1. W(110), with half a layer of O in threefold hollows (2×1), reaction N2H4 → NHNH2* + H* (dissociative adsorption), 1.13 nm² cell: RPBE//r²SCAN+rVV10 (remark: r2SCAN+rVV10 missed its lab check on barriers) activation barrier (from the adsorbed state) 0.53 eV, transition-state energy (relative to the separated reactants) 0.00 eV, reverse barrier 0.34 eV
2. N-Si2Ga dangling bond near the polar GaN/Si3N4 interfaces, interface 1 between GaN (Ga face, (0001)) and amorphous Si3N4, 1.3 Å into the Si3N4: HSE06 hybrid DFT (remark: one site in one model; the glass itself may hold the carrier; the carrier is trapped on other atoms nearby; involves a charge at which the stack's own anions bond to each other; this method missed its lab check) transition level above valence band of GaN (+1/0) 0.99 eV, transition level below conduction band of GaN (+1/0) 2.22 eV, transition level above valence band of amorphous Si3N4 (+1/0) 0.50 eV, transition level below conduction band of amorphous Si3N4 (+1/0) 3.94 eV
3. vapor-phase conversion of InF3 and Ga(CH3)3 into In(CH3)F2 and Ga(CH3)2F by exchange of ligands: r²SCAN-D4//ωB97X-D3(BJ) (remark: not checked against measurements) reaction enthalpy at 298 K -98.5 kJ/mol
4. β-Si3N4, carbon–titanium defect pair (CSi–TiSi), overall spin moment 1 μB when the defect charge is -1, 0 μB when it is -2, metastable arrangement when it is -1: HISS (remark: the spin is unsure) mass-weighted displacement ΔQ between the charge states (-1/-2) 4.50 amu^½ Å, largest displacement of an atom between the charge states (-1/-2) 0.85 Å
5. SiO2(101) surface (α-cristobalite) bearing 4.9 OH/nm² as single silanols, reaction O-H* + CoCp(CO)2 → O-Co(CO)2* + CpH (first ligand exchange), surface cell area 1.63 nm²: transition-state theory on rev-vdW-DF2//r²SCAN+rVV10 (remark: r2SCAN+rVV10 missed its lab check on barriers; a spin crossing wasn't calculated; the products lie above the transition state) log10 of the rate constant of crossing the barrier in s⁻¹ (from the adsorbed state, 100 °C) -10.7, log10 of the rate constant of crossing the barrier in s⁻¹ (from the adsorbed state, 200 °C) -5.8, log10 of the rate constant of crossing the barrier in s⁻¹ (from the adsorbed state, 300 °C) -2.6, log10 of the rate constant of crossing the barrier in s⁻¹ (from the adsorbed state, 400 °C) -0.4
6. freestanding (110) film of cubic-phase CeO2 (fluorite, space group Fm-3m) with a thickness of 8 cation layers, 2 NH3 adsorbed on each surface per 42 Å² cell: PBEsol on r²SCAN+rVV10 geometries (remark: not checked against measurements) surface energy (mean of both faces, relative to the crystal and free NH3 at 0 K) 0.64 J/m², energy relative to the bulk cubic (fluorite, Fm-3m) phase and free NH3 at 0 K 207.0 meV per cation, energy change from the bare film (per NH3 taken up, negative if favorable) -0.672 eV
7. Hf(NH3)F* → Hf(NH3)* + F* on Hf/N-terminated HfN(100): optB88-vdW//rev-vdW-DF2 (remark: this method puts whole depositions too far uphill) reaction energy (each species adsorbed separately) 0.59 eV
8. initially bare cubic TaN(100), after adsorbing 10.4 O per nm², reaction O(g) → O(surface), 0.77 nm² cell: RPBE//r²SCAN+rVV10 (remark: not checked against measurements; a lower structure may exist; a rebuilt layer, which a real surface needn't reach; r2SCAN+rVV10's magnetism here may be an artefact; the slab may be too thin; the starting surface has a lower form) mean reaction energy (from zero up to this coverage) -6.87 eV
9. cyclo[CH2CHCHCHCHCH] on Cl-precovered Ru(0001) (5.9 Cl per nm²), 1.02 nm² surface supercell: rev-vdW-DF2 (remark: this method missed its lab check on clean surfaces) formation energy (against CH4(g) and H2(g)) 5.43 eV, change in adsorption energy from the clean surface (positive if weaker) 1.51 eV
10. interstitial O in amorphous InGaZnO4 of low density (5.24 g/cm³), at a site where it rests at charge 0 as a peroxide ion, with O bonded to Ga at 1.99 Å, In at 2.21 Å, and O bonded to Zn at 2.07 Å, In at 2.25 Å, Zn at 2.29 Å: r2SCAN meta-GGA (remark: a learned potential made the glass; not checked against measurements, and a related check on crystals missed; one site in one model; includes a lasting rearrangement of the glass) transition level above valence band (0/-2) 0.34 eV
11. amorphous gallium zinc oxide with an atomic Ga:Zn ratio of 5:1, O atom (bonded to 3 Ga; 2.73 Å from the defect) at an O vacancy (charge 0; the missing O was bonded to 3 Ga; nearest metals Ga at 1.5 Å, Ga at 1.6 Å, Ga at 2.1 Å, Ga at 3.6 Å and Ga at 3.7 Å): r2SCAN meta-GGA (remark: not checked against measurements; a learned potential made the glass; with the core hole its sign may differ) initial-state O 1s binding-energy shift (relative to its element's mean in the defect-free film) -0.15 eV, initial-state O 1s binding-energy shift (relative to the same atom without the defect) 0.07 eV
12. O diffusion toward the bulk at the Al-terminated NiAl(100) surface, oxygen at 1.5 atoms per nm², moving from its lowest energy minimum at depths up to 2.15 Å to its lowest at depths of 2.15 to 4.3 Å: BEEF-vdW on rescaled rev-vdW-DF2 geometries (remark: not checked against measurements) overall barrier (without zero-point energy) 0.52 eV
13. reaction Al(CH3)2Cl* → Al(CH3)2* + Cl* on Al-terminated θ-CuAl2(001) precovered with 3.8 (Cp) per nm², 1.83 nm² surface supercell: rev-vdW-DF2 (remark: this method missed its lab check on clean surfaces' barriers; the surface itself rearranges; an adsorbed state may be short-lived; the barrier may be far too high, as the path may not begin at the reactant's lowest pose; the layer rearranges into a higher form than its reference, and a lower one may exist; the search may have missed a lower arrangement of the layer; only an estimate, as no saddle converged) activation barrier from the adsorbed reactant 1.17 eV
14. gaseous Bi(vinyl)3, name: trivinylbismuth: G0W0@ωB97X-D3(BJ)//ωB97X-D3(BJ) (remark: not checked against measurements) binding energy of occupied level 2 (counted from the highest, with levels of like energy grouped) 9.8 eV, binding energy of occupied level 3 (counted from the highest, with levels of like energy grouped) 10.2 eV, binding energy of occupied level 4 (counted from the highest, with levels of like energy grouped) 10.5 eV, binding energy of occupied level 5 (counted from the highest, with levels of like energy grouped) 13.5 eV, binding energy of occupied level 6 (counted from the highest, with levels of like energy grouped) 13.9 eV, binding energy of occupied level 7 (counted from the highest, with levels of like energy grouped) 15.2 eV
15. amorphous gallium zinc oxide with an atomic Ga:Zn ratio of 2:1, Ga atom (bonded to 5 O at 1.89 to 1.98 Å), quenched structure 3, no defects: HSE06 on r²SCAN geometries (remark: such values missed their lab check; a learned potential made the glass; the sign means little, as η is near 1) quadrupole coupling C_Q of ⁷¹Ga -7.4 MHz
16. C-substituted GaAlAs2 (P-4m2, 1.56% of As atoms replaced, dopant density 3.4×10²⁰ cm⁻³), ordered alloy, periodic dopants in charge state q = 0, undoped lattice parameters from r2SCAN, w/o SOC: TASK on r²SCAN geometries (remark: not checked against measurements) number of free holes per dopant 1
17. clean AlSb(110), reaction SiH4(g) → SiH3* + H* (dissociative adsorption; SiH3 goes to the Sb atom and H to the Al atom) at two bonded surface atoms (bare Al and bare Sb), 1.61 nm² cell: r²SCAN+rVV10 length of the new Si-Sb bond in the product 2.56 Å, length of the new H-Al bond in the product 1.59 Å
18. baddeleyite-type HfO2, tin–yttrium defect pair (SnHf–YHf), lowest-energy configuration for each charge state: HSEsol (remark: the supercell may bias an open shell's anisotropy; not checked against measurements) lowest principal value of the elastic dipole (positive if it expands the crystal) (charge +1, Fermi level at the valence band top) 4.8 eV, middle principal value of the elastic dipole (positive if it expands the crystal) (charge +1, Fermi level at the valence band top) 14.0 eV, highest principal value of the elastic dipole (positive if it expands the crystal) (charge +1, Fermi level at the valence band top) 18.0 eV
19. gaseous RuH(hfac)(CO)2, name: dicarbonyl(hexafluoroacetylacetonato)hydridoruthenium: ωB97X-D3(BJ) Hirshfeld charge on the Ru atom 0.37 e, Hirshfeld charge on the lone H on the central Ru -0.04 e, Hirshfeld charge on the hexafluoroacetylacetonato ligand -0.30 e, Hirshfeld charge on each carbonyl ligand -0.01 e
20. α-Al2O3, yttrium–zinc defect pair (YAl–ZnAl), charge 0, spin 1/2, about C1 symmetry, nucleus: Al with 6 O at 1.82 to 1.98 Å, 1.98 Å from the atom with the most spin: DD-PBE0 on HSE06 geometries quadrupole coupling eQVzz/h of ²⁷Al -4.27 MHz, net spin on the atom (in its Voronoi cell) -0.007 electrons
21. CaF2 (space group Fm-3m), potassium substituting for calcium (KCa): HSE06 hybrid DFT distance from the K atom to its nearest neighbour, F (charge +1) 2.50 Å, displacement of the K atom from the lattice site (charge +1) 0.08 Å, distance from the K atom to its nearest neighbour, F (charge 0) 2.51 Å, displacement of the K atom from the lattice site (charge 0) 0.05 Å
22. decomposition of surface-bound RhCl(PF3)2 to surface-bound Rh(PF3)2 and chlorine adatom on Rh(100): rev-vdW-DF2 (remark: this method puts whole depositions too far uphill; a bond is so stretched that an adsorbate may be little more than its pieces; a ligand is bound by another atom than usual) reaction energy (each species adsorbed separately) -0.36 eV
23. amorphous gallium zinc oxide with an atomic Ga:Zn ratio of 1:5, mean spectrum of 8 random O atoms, quenched sample no. 5, free of defects, convolved with a 1 eV broadening function, energies calibrated on the observed peak of ZnO: r²SCAN with a full core hole (remark: such values missed their lab check; a learned potential made the glass) onset of the O K-edge absorption (where the cross-section reaches 0.25 Mb) 532.28 eV, centroid of the O K-edge absorption (over 528 to 548 eV) 538.65 eV, peak energy of the O K-edge absorption (1st of 2 peaks) 535.3 eV, peak energy of the O K-edge absorption (2nd of 2 peaks) 537.5 eV
24. H3O⁺-mediated Ga–O bond hydrolysis in Ga(OH)2(H2O)–OGa(OH)2(H2O) (Ga2O3 cluster model) in aqueous solution, 3 additional explicit water molecules, 1 M etchant, hydrolysis: r²SCAN-D4/SMD//B3LYP-D4 (remark: this method missed its lab check; the metal has fewer neighbors than in many solids, so may react far more easily than its film; the metal may hold too few waters; ωB97M-V's barriers on metals are below measured ones; forms with a further bridge, which can be much lower, were left out) Gibbs energy barrier at 25 °C (largest rise from the reactants or any minimum reached first) 34.3 kJ/mol, log10 of the Eyring rate per bond in s⁻¹ (25 °C, 1 mol/L of etchant) 6.8
25. monoclinic (P21/c) HfO2 with Sr on 3.12% of the cation sites and Nb on 6.25% of the cation sites, stress-free, one quasi-random Hf29Nb2SrO64 cell: r2SCAN meta-GGA (remark: not checked against measurements) energy relative to the polar Pca21 phase -53.9 meV per formula unit
26. ZrHfO4 (space group Pc), gallium–hydrogen defect pair (Ga_Hf–H_i), polar orthorhombic phase, Hf and Zr in alternate (001) planes, charge +1, spin 1/2, about C1 symmetry, nucleus: O with 2 Hf at 2.05 to 2.12 Å and 1 Zr at 2.16 Å, 4.86 Å from the atom with the most spin: PBEsol on HSE06 geometries (remark: a lower, rearranged state exists) isotropic ¹⁷O hyperfine coupling a -3.32 MHz, axial ¹⁷O hyperfine coupling b (A∥ = a + 2b) -7.31 MHz, quadrupole coupling eQVzz/h of ¹⁷O 0.72 MHz, net spin on the atom (in its Voronoi cell) 0.046 electrons
27. bixbyite In2O3 exposing an adsorbate-free (111) plane, Ti atom (in Cl3Ti; bonded to 3 Cl, and to 3 O of the surface) of reacted TiCl4 (split into Cl3Ti (on In and O) and Cl (on In)), adsorbate coverage of 0.56 per nm²: HSE06 ΔSCF on r²SCAN+rVV10 geometries (remark: its lab check passed, but had no case like this; its calibration, in a metal, may not carry over; other products may be lower; less sure, as electrons probably drifted into a level that the hole pulls down; less sure for a transition metal in a compound) core-level Ti 2p3/2 binding energy (from the vacuum level of the adsorbate-free surface, calibrated to one measured line) 463.20 eV
28. AlNi3 (space group Pm-3m), L1₂, (111) plane, [-1-12] shear direction, other stresses zero: DFT (PBEsol) (remark: past the first instability in PBEsol) volume change (at 17.5% shear strain) 1.1 %, volume change (at 21% shear strain) 1.6 %, volume change (at 24.5% shear strain) 2.3 %, volume change (at 28% shear strain) 3.1 %, volume change (at 31.5% shear strain) 4.0 %, volume change (at 35% shear strain) 4.8 %
29. amorphous In-Zn oxide (In:Zn = 2:1), In atom (bonded to 5 O; 2.61 Å from the defect) at interstitial H (charge +1; as a hydroxyl; nearest metals In at 2.6 Å, In at 2.7 Å, In at 2.7 Å, Zn at 2.8 Å and In at 2.9 Å): r2SCAN meta-GGA (remark: such values missed their lab check, which had only other elements; a learned potential made the glass; includes a lasting rearrangement of the glass) quadrupole coupling C_Q of ¹¹⁵In 147 MHz, field-gradient asymmetry η 0.27
30. reaction Ti(N(CH3)2)4(g) + 2 SiH4(g) → TiSi2(s) + 4 HCN(g) + 6 H2(g) + 4 CH4(g): RPBE//rev-vdW-DF2 (remark: this method missed its lab check, putting depositions too far uphill) electronic reaction energy 3.51 eV, reaction free energy with each gas at 1 bar (200 °C) -4.54 eV, reaction free energy with each gas at 1 bar (300 °C) -5.98 eV, reaction free energy with each gas at 1 bar (400 °C) -7.43 eV
31. amorphous indium zinc oxide with an atomic In:Zn ratio of 1:3, O atom (bonded to 1 In and 3 Zn; 2.45 Å from the defect) at an O vacancy with one H 3.0 Å away (charge -1; as H on metal; the missing O was bonded to 1 In and 3 Zn; the metals nearest to the vacant site are Zn at 1.4 Å, Zn at 1.5 Å, In at 2.1 Å, Zn at 2.5 Å and Zn at 3.2 Å): LAK on r²SCAN geometries (remark: such values missed their lab check; a learned potential made the glass; it may ionize in a larger cell; metals trap two of the electrons, and in HSE06 such forms are almost never as stable as charge +1) quadrupole coupling C_Q of ¹⁷O -2.94 MHz
32. Nb4N3 (space group I4/mmm), Y solute, chemical potentials bounded by the elemental phases or spontaneous vacancy formation, competing compounds not considered: RPBE on r²SCAN geometries (remark: the same calculation in r2SCAN missed its lab check) equilibrium activation energy of diffusion by Nb vacancies, from its most stable site (Nb-rich) 4.89 eV, equilibrium activation energy of diffusion by Nb vacancies, from its most stable site (N-rich) 3.52 eV